At the r2SCAN level, Zr4InAl3C5Bi2 in P-6m2 shows a formation energy from the elements of -0.57 eV/atom.